DFT results

| compound | space group | case | functional | remark | result |
|---|---|---|---|---|---|
| LaPt2Ge2 | P4/nmm | r2SCAN structure | LAK + Boltzmann transport with a constant relaxation time | the same calculation in r2SCAN missed its lab check on Hall coefficients for a constant mean free path; so anisotropic that a polycrystal's value can lie far from the mean | 295 K ordinary Hall coeff. (low field, B along a, − for electrons, + for holes) 3.30 ×10⁻¹⁰ m³/C; low-field ordinary Hall coefficient R_H at 295 K for B ∥ c -1.04 ×10⁻¹⁰ m³/C; ordinary Hall effect (OHE) coefficient averaged over orientations at 295 K (weak field, negative for electrons) 1.86 ×10⁻¹⁰ m³/C |
| SrCa2In2Ge | Cmcm | r2SCAN structure, axes a < b < c | r²SCAN + spin-orbit coupling + Boltzmann transport with a constant relaxation time | the same calculation in r2SCAN missed its lab check on Hall coefficients for a constant mean free path; so anisotropic that a polycrystal's value can lie far from the mean | 295 K ordinary Hall coeff. (low field, B along a, − for electrons, + for holes) 18.8 ×10⁻¹⁰ m³/C; initial slope dρ_H/dB of the ordinary Hall resistivity for B ∥ b at 295 K (negative if electron-like) -4.01 ×10⁻¹⁰ m³/C; low-field ordinary Hall coefficient R_H at 295 K for B ∥ c -10.4 ×10⁻¹⁰ m³/C; ordinary Hall effect (OHE) coefficient averaged over orientations at 295 K (weak field, negative for electrons) 1.47 ×10⁻¹⁰ m³/C |
| As1 Cu1 Si1 Zr1 | P4/nmm, tetragonal | relaxed using the r2SCAN functional | HSE06 + Boltzmann transport with a constant relaxation time | the same calculation in r2SCAN missed its lab check on Hall coefficients for a constant mean free path; a component's sign depends on the scattering that is assumed; so anisotropic that a polycrystal's value can lie far from the mean | 295 K ordinary Hall coeff. (low field, B along a, − for electrons, + for holes) -5.68 ×10⁻¹⁰ m³/C; low-field ordinary Hall coefficient R_H at 295 K for B ∥ c 4.11 ×10⁻¹⁰ m³/C; ordinary Hall effect (OHE) coefficient averaged over orientations at 295 K (weak field, negative for electrons) -2.42 ×10⁻¹⁰ m³/C |
| KAu₄Sn₂ intermetallic | I4̄c2, tetragonal | relaxed using the r2SCAN functional | LAK + Boltzmann transport with a constant mean free path | the same calculation in r2SCAN missed its lab check | 295 K ordinary Hall coeff. (low field, B along a, − for electrons, + for holes) -3.53 ×10⁻¹⁰ m³/C; low-field ordinary Hall coefficient R_H at 295 K for B ∥ c 9.64 ×10⁻¹⁰ m³/C; ordinary Hall effect (OHE) coefficient averaged over orientations at 295 K (weak field, negative for electrons) 0.863 ×10⁻¹⁰ m³/C |
| barium palladium arsenide (BaPd₂As₂) | I4/mmm, tetragonal | relaxed using the r2SCAN functional | LAK + Boltzmann transport with a constant relaxation time | the same calculation in r2SCAN missed its lab check on Hall coefficients for a constant mean free path; a component's sign depends on the scattering that is assumed; so anisotropic that a polycrystal's value can lie far from the mean | 295 K ordinary Hall coeff. (low field, B along a, − for electrons, + for holes) 0.934 ×10⁻¹⁰ m³/C; low-field ordinary Hall coefficient R_H at 295 K for B ∥ c 1.39 ×10⁻¹⁰ m³/C; ordinary Hall effect (OHE) coefficient averaged over orientations at 295 K (weak field, negative for electrons) 1.09 ×10⁻¹⁰ m³/C |
| SrPdCd₂ intermetallic | Cmcm, orthorhombic | r²SCAN meta-GGA geometry, axes labelled b, c, a from longest to shortest | r²SCAN + spin-orbit coupling + Boltzmann transport with a constant relaxation time | the same calculation in r2SCAN missed its lab check on Hall coefficients for a constant mean free path; the mean Hall coefficient's sign depends on the scattering that is assumed; so anisotropic that a polycrystal's value can lie far from the mean | 295 K ordinary Hall coeff. (low field, B along a, − for electrons, + for holes) -0.900 ×10⁻¹⁰ m³/C; initial slope dρ_H/dB of the ordinary Hall resistivity for B ∥ b at 295 K (negative if electron-like) 1.70 ×10⁻¹⁰ m³/C; low-field ordinary Hall coefficient R_H at 295 K for B ∥ c 2.32 ×10⁻¹⁰ m³/C; ordinary Hall effect (OHE) coefficient averaged over orientations at 295 K (weak field, negative for electrons) 1.04 ×10⁻¹⁰ m³/C |
| hexagonal Laves phase LuRe₂ | - | relaxed using the r2SCAN functional | r²SCAN + Boltzmann transport with a constant relaxation time | this method missed its lab check on Hall coefficients for a constant mean free path; the mean Hall coefficient's sign depends on the scattering that is assumed | 295 K ordinary Hall coeff. (low field, B along a, − for electrons, + for holes) 0.064 ×10⁻¹⁰ m³/C; low-field ordinary Hall coefficient R_H at 295 K for B ∥ c 6.26 ×10⁻¹⁰ m³/C; ordinary Hall effect (OHE) coefficient averaged over orientations at 295 K (weak field, negative for electrons) 2.13 ×10⁻¹⁰ m³/C |
| HfAu₃ intermetallic | Pmmn, orthorhombic | r²SCAN meta-GGA geometry, axes labelled b, c, a from longest to shortest | LAK + Boltzmann transport with a constant relaxation time | the same calculation in r2SCAN missed its lab check on Hall coefficients for a constant mean free path; a component's sign depends on the scattering that is assumed; so anisotropic that a polycrystal's value can lie far from the mean | 295 K ordinary Hall coeff. (low field, B along a, − for electrons, + for holes) -3.78 ×10⁻¹⁰ m³/C; initial slope dρ_H/dB of the ordinary Hall resistivity for B ∥ b at 295 K (negative if electron-like) -1.46 ×10⁻¹⁰ m³/C; low-field ordinary Hall coefficient R_H at 295 K for B ∥ c -1.09 ×10⁻¹⁰ m³/C; ordinary Hall effect (OHE) coefficient averaged over orientations at 295 K (weak field, negative for electrons) -2.11 ×10⁻¹⁰ m³/C |
| zirconium molybdenum phosphide (ZrMoP) | P6̄2m, hexagonal | relaxed using the r2SCAN functional | r²SCAN + Boltzmann transport with a constant relaxation time | this method missed its lab check on Hall coefficients for a constant mean free path; the mean Hall coefficient's sign depends on the scattering that is assumed; so anisotropic that a polycrystal's value can lie far from the mean | 295 K ordinary Hall coeff. (low field, B along a, − for electrons, + for holes) 0.979 ×10⁻¹⁰ m³/C; low-field ordinary Hall coefficient R_H at 295 K for B ∥ c -6.20 ×10⁻¹⁰ m³/C; ordinary Hall effect (OHE) coefficient averaged over orientations at 295 K (weak field, negative for electrons) -1.41 ×10⁻¹⁰ m³/C |
| Pd₂In₃ intermetallic | P3̄m1, trigonal | relaxed using the r2SCAN functional | PBEsol + Boltzmann transport with a constant relaxation time | the same calculation in r2SCAN missed its lab check on Hall coefficients for a constant mean free path | 295 K ordinary Hall coeff. (low field, B along a, − for electrons, + for holes) 2.52 ×10⁻¹⁰ m³/C; low-field ordinary Hall coefficient R_H at 295 K for B ∥ c 3.55 ×10⁻¹⁰ m³/C; ordinary Hall effect (OHE) coefficient averaged over orientations at 295 K (weak field, negative for electrons) 2.86 ×10⁻¹⁰ m³/C |
| yttrium platinum silicide (YPt₂Si) | Pnma, orthorhombic | crystal structure from r²SCAN, lattice constants ordered c < b < a | HSE06 + Boltzmann transport with a constant mean free path | the same calculation in r2SCAN missed its lab check | 295 K ordinary Hall coeff. (low field, B along a, − for electrons, + for holes) -4.73 ×10⁻¹⁰ m³/C; initial slope dρ_H/dB of the ordinary Hall resistivity for B ∥ b at 295 K (negative if electron-like) -8.80 ×10⁻¹⁰ m³/C; low-field ordinary Hall coefficient R_H at 295 K for B ∥ c -6.32 ×10⁻¹⁰ m³/C; ordinary Hall effect (OHE) coefficient averaged over orientations at 295 K (weak field, negative for electrons) -6.62 ×10⁻¹⁰ m³/C |
| Sc3Cu4Si4 | Immm | r2SCAN structure, axes a < b < c | HSE06 + Boltzmann transport with a constant mean free path | the same calculation in r2SCAN missed its lab check; a component's sign depends on the scattering that is assumed; so anisotropic that a polycrystal's value can lie far from the mean | 295 K ordinary Hall coeff. (low field, B along a, − for electrons, + for holes) 8.14 ×10⁻¹⁰ m³/C; initial slope dρ_H/dB of the ordinary Hall resistivity for B ∥ b at 295 K (negative if electron-like) 4.58 ×10⁻¹⁰ m³/C; low-field ordinary Hall coefficient R_H at 295 K for B ∥ c 11.7 ×10⁻¹⁰ m³/C; ordinary Hall effect (OHE) coefficient averaged over orientations at 295 K (weak field, negative for electrons) 8.13 ×10⁻¹⁰ m³/C |
| YCuSi | P63/mmc | r2SCAN structure | LAK + Boltzmann transport with a constant relaxation time | the same calculation in r2SCAN missed its lab check on Hall coefficients for a constant mean free path; the mean Hall coefficient's sign depends on the scattering that is assumed | 295 K ordinary Hall coeff. (low field, B along a, − for electrons, + for holes) 13.2 ×10⁻¹⁰ m³/C; low-field ordinary Hall coefficient R_H at 295 K for B ∥ c 21.6 ×10⁻¹⁰ m³/C; ordinary Hall effect (OHE) coefficient averaged over orientations at 295 K (weak field, negative for electrons) 16.0 ×10⁻¹⁰ m³/C |
| LiPd₂Tl intermetallic | I4/mmm, tetragonal | relaxed using the r2SCAN functional | r²SCAN + spin-orbit coupling + Boltzmann transport with a constant mean free path | the same calculation in r2SCAN missed its lab check; the mean Hall coefficient's sign depends on the scattering that is assumed; so anisotropic that a polycrystal's value can lie far from the mean | 295 K ordinary Hall coeff. (low field, B along a, − for electrons, + for holes) -0.867 ×10⁻¹⁰ m³/C; low-field ordinary Hall coefficient R_H at 295 K for B ∥ c 2.02 ×10⁻¹⁰ m³/C; ordinary Hall effect (OHE) coefficient averaged over orientations at 295 K (weak field, negative for electrons) 0.095 ×10⁻¹⁰ m³/C |
| NaCl-type yttrium bismuthide | - | relaxed using the r2SCAN functional | LAK + Boltzmann transport with a constant mean free path | the same calculation in r2SCAN missed its lab check; without dispersion, so weakly bound layers or chains may lie too far apart; the mean Hall coefficient's sign depends on the scattering that is assumed | ordinary low-field Hall coefficient R_H at 295 K (negative for electrons) -9.79 ×10⁻¹⁰ m³/C |
| MgGa₂ intermetallic | P6₃/mmc, hexagonal | relaxed using the r2SCAN functional | r²SCAN + spin-orbit coupling + Boltzmann transport with a constant relaxation time | the same calculation in r2SCAN missed its lab check on Hall coefficients for a constant mean free path | 295 K ordinary Hall coeff. (low field, B along a, − for electrons, + for holes) -2.92 ×10⁻¹⁰ m³/C; low-field ordinary Hall coefficient R_H at 295 K for B ∥ c -1.74 ×10⁻¹⁰ m³/C; ordinary Hall effect (OHE) coefficient averaged over orientations at 295 K (weak field, negative for electrons) -2.53 ×10⁻¹⁰ m³/C |
| LiCu₂Sn intermetallic | P6₃/mmc, hexagonal | relaxed using the r2SCAN functional | r²SCAN + Boltzmann transport with a constant mean free path | this method missed its lab check | 295 K ordinary Hall coeff. (low field, B along a, − for electrons, + for holes) 2.12 ×10⁻¹⁰ m³/C; low-field ordinary Hall coefficient R_H at 295 K for B ∥ c 3.21 ×10⁻¹⁰ m³/C; ordinary Hall effect (OHE) coefficient averaged over orientations at 295 K (weak field, negative for electrons) 2.48 ×10⁻¹⁰ m³/C |
| yttrium germanide (Y₃Ge₄) | Cmcm, orthorhombic | relaxed using the r2SCAN functional, a the shortest axis and c the longest | r²SCAN + Boltzmann transport with a constant relaxation time | this method missed its lab check on Hall coefficients for a constant mean free path | 295 K ordinary Hall coeff. (low field, B along a, − for electrons, + for holes) 7.26 ×10⁻¹⁰ m³/C; initial slope dρ_H/dB of the ordinary Hall resistivity for B ∥ b at 295 K (negative if electron-like) 11.6 ×10⁻¹⁰ m³/C; low-field ordinary Hall coefficient R_H at 295 K for B ∥ c 10.3 ×10⁻¹⁰ m³/C; ordinary Hall effect (OHE) coefficient averaged over orientations at 295 K (weak field, negative for electrons) 9.75 ×10⁻¹⁰ m³/C |
| Ni₅Ga₃Sn₂ intermetallic | Cmcm, orthorhombic | r²SCAN meta-GGA geometry, axes labelled b, c, a from longest to shortest | r²SCAN + Boltzmann transport with a constant mean free path | this method missed its lab check; so anisotropic that a polycrystal's value can lie far from the mean | 295 K ordinary Hall coeff. (low field, B along a, − for electrons, + for holes) 3.35 ×10⁻¹⁰ m³/C; initial slope dρ_H/dB of the ordinary Hall resistivity for B ∥ b at 295 K (negative if electron-like) 0.053 ×10⁻¹⁰ m³/C; low-field ordinary Hall coefficient R_H at 295 K for B ∥ c 0.345 ×10⁻¹⁰ m³/C; ordinary Hall effect (OHE) coefficient averaged over orientations at 295 K (weak field, negative for electrons) 1.25 ×10⁻¹⁰ m³/C |
| YZn₁₂ intermetallic | I4/mmm, tetragonal | relaxed using the r2SCAN functional | LAK + Boltzmann transport with a constant mean free path | the same calculation in r2SCAN missed its lab check; the mean Hall coefficient's sign depends on the scattering that is assumed | 295 K ordinary Hall coeff. (low field, B along a, − for electrons, + for holes) -0.795 ×10⁻¹⁰ m³/C; low-field ordinary Hall coefficient R_H at 295 K for B ∥ c 4.32 ×10⁻¹⁰ m³/C; ordinary Hall effect (OHE) coefficient averaged over orientations at 295 K (weak field, negative for electrons) 0.910 ×10⁻¹⁰ m³/C |
| ZrIn₂ intermetallic | I4₁/amd, tetragonal | relaxed using the r2SCAN functional | PBEsol + Boltzmann transport with a constant mean free path | the same calculation in r2SCAN missed its lab check; a component's sign depends on the scattering that is assumed | 295 K ordinary Hall coeff. (low field, B along a, − for electrons, + for holes) 1.38 ×10⁻¹⁰ m³/C; low-field ordinary Hall coefficient R_H at 295 K for B ∥ c 1.52 ×10⁻¹⁰ m³/C; ordinary Hall effect (OHE) coefficient averaged over orientations at 295 K (weak field, negative for electrons) 1.43 ×10⁻¹⁰ m³/C |
| Ba₃Hg₁₀In intermetallic | Immm, orthorhombic | relaxed using the r2SCAN functional, a the shortest axis and c the longest | r²SCAN + Boltzmann transport with a constant relaxation time | this method missed its lab check on Hall coefficients for a constant mean free path; a component's sign depends on the scattering that is assumed | 295 K ordinary Hall coeff. (low field, B along a, − for electrons, + for holes) 3.09 ×10⁻¹⁰ m³/C; initial slope dρ_H/dB of the ordinary Hall resistivity for B ∥ b at 295 K (negative if electron-like) -1.62 ×10⁻¹⁰ m³/C; low-field ordinary Hall coefficient R_H at 295 K for B ∥ c -8.59 ×10⁻¹⁰ m³/C; ordinary Hall effect (OHE) coefficient averaged over orientations at 295 K (weak field, negative for electrons) -2.38 ×10⁻¹⁰ m³/C |
| L12 Zr₃In | - | relaxed using the r2SCAN functional | LAK + Boltzmann transport with a constant mean free path | the same calculation in r2SCAN missed its lab check | ordinary low-field Hall coefficient R_H at 295 K (negative for electrons) 3.69 ×10⁻¹⁰ m³/C |
| barium ruthenium germanide (BaRu₂Ge₂) | Fddd, orthorhombic | relaxed using the r2SCAN functional, a the shortest axis and c the longest | r²SCAN + spin-orbit coupling + Boltzmann transport with a constant relaxation time | the same calculation in r2SCAN missed its lab check on Hall coefficients for a constant mean free path; the mean Hall coefficient's sign depends on the scattering that is assumed; so anisotropic that a polycrystal's value can lie far from the mean | 295 K ordinary Hall coeff. (low field, B along a, − for electrons, + for holes) 14.5 ×10⁻¹⁰ m³/C; initial slope dρ_H/dB of the ordinary Hall resistivity for B ∥ b at 295 K (negative if electron-like) -7.03 ×10⁻¹⁰ m³/C; low-field ordinary Hall coefficient R_H at 295 K for B ∥ c -29.5 ×10⁻¹⁰ m³/C; ordinary Hall effect (OHE) coefficient averaged over orientations at 295 K (weak field, negative for electrons) -7.36 ×10⁻¹⁰ m³/C |
| purple plague (AuAl2) | Fm-3m | - | r²SCAN + Boltzmann transport with electron-phonon scattering | this method missed its lab check on Hall coefficients for a constant mean free path | ordinary low-field Hall coefficient R_H at 295 K (negative for electrons) 1.77 ×10⁻¹⁰ m³/C; phonon-limited μ_H(295 K) 30 cm²/(V s) |
| Ba₃Sn₅ intermetallic | Cmcm, orthorhombic | r²SCAN geometry, b < a < c setting | r²SCAN + spin-orbit coupling + Boltzmann transport with a constant mean free path | the same calculation in r2SCAN missed its lab check | 295 K ordinary Hall coeff. (low field, B along a, − for electrons, + for holes) 3.15 ×10⁻¹⁰ m³/C; initial slope dρ_H/dB of the ordinary Hall resistivity for B ∥ b at 295 K (negative if electron-like) 11.0 ×10⁻¹⁰ m³/C; low-field ordinary Hall coefficient R_H at 295 K for B ∥ c -1.64 ×10⁻¹⁰ m³/C; ordinary Hall effect (OHE) coefficient averaged over orientations at 295 K (weak field, negative for electrons) 4.16 ×10⁻¹⁰ m³/C |
| cubic dititanium carbide | - | relaxed using the r2SCAN functional | r²SCAN + Boltzmann transport with a constant relaxation time | this method missed its lab check on Hall coefficients for a constant mean free path | ordinary low-field Hall coefficient R_H at 295 K (negative for electrons) 0.956 ×10⁻¹⁰ m³/C |
| tantalum aluminum carbide (Ta₃Al₂C) | P4₁32, cubic | relaxed using the r2SCAN functional | r²SCAN + Boltzmann transport with a constant relaxation time | this method missed its lab check on Hall coefficients for a constant mean free path | ordinary low-field Hall coefficient R_H at 295 K (negative for electrons) -7.38 ×10⁻¹⁰ m³/C |
| nickel diarsenide | Pbca, orthorhombic | relaxed using the r2SCAN functional, a the shortest axis and c the longest | LAK + Boltzmann transport with a constant relaxation time | the same calculation in r2SCAN missed its lab check on Hall coefficients for a constant mean free path; a component's sign depends on the scattering that is assumed | 295 K ordinary Hall coeff. (low field, B along a, − for electrons, + for holes) -15.1 ×10⁻¹⁰ m³/C; initial slope dρ_H/dB of the ordinary Hall resistivity for B ∥ b at 295 K (negative if electron-like) 6.37 ×10⁻¹⁰ m³/C; low-field ordinary Hall coefficient R_H at 295 K for B ∥ c 4.47 ×10⁻¹⁰ m³/C; ordinary Hall effect (OHE) coefficient averaged over orientations at 295 K (weak field, negative for electrons) -1.42 ×10⁻¹⁰ m³/C |
| Pd7P3 | R-3 | r2SCAN structure | HSE06 + Boltzmann transport with a constant mean free path | the same calculation in r2SCAN missed its lab check; the mean Hall coefficient's sign depends on the scattering that is assumed | 295 K ordinary Hall coeff. (low field, B along a, − for electrons, + for holes) 1.02 ×10⁻¹⁰ m³/C; low-field ordinary Hall coefficient R_H at 295 K for B ∥ c 4.77 ×10⁻¹⁰ m³/C; ordinary Hall effect (OHE) coefficient averaged over orientations at 295 K (weak field, negative for electrons) 2.27 ×10⁻¹⁰ m³/C |
| Pt3In7 | Im-3m | r2SCAN structure | r²SCAN + Boltzmann transport with a constant mean free path | this method missed its lab check; the mean Hall coefficient's sign depends on the scattering that is assumed; the bands' parts of the mean Hall coefficient nearly cancel, so unequal scattering could change even its sign | ordinary low-field Hall coefficient R_H at 295 K (negative for electrons) 2.49 ×10⁻¹⁰ m³/C |
| SrAu2Al2 | P4/nmm | r2SCAN structure | r²SCAN + spin-orbit coupling + Boltzmann transport with a constant relaxation time | the same calculation in r2SCAN missed its lab check on Hall coefficients for a constant mean free path; the mean Hall coefficient's sign depends on the scattering that is assumed; so anisotropic that a polycrystal's value can lie far from the mean | 295 K ordinary Hall coeff. (low field, B along a, − for electrons, + for holes) -1.32 ×10⁻¹⁰ m³/C; low-field ordinary Hall coefficient R_H at 295 K for B ∥ c -0.678 ×10⁻¹⁰ m³/C; ordinary Hall effect (OHE) coefficient averaged over orientations at 295 K (weak field, negative for electrons) -1.10 ×10⁻¹⁰ m³/C |